Simulation summary

formula & space group & case & functional & cell parameter a [Å] & c lattice constant [Å] & avg. dopant–NN distance (12 neighbors) [Å] & change in cell volume per atom [%] \\
\hline
CuNi$_{6}$Co & #123 & Pd substituting for Ni (Pd$_{\mathrm{Ni}}$) (next to 4 Co and 8 Ni), 1 out of 24 & r2SCAN & 3.512 & 7.006 & 2.519 & 1.528 \\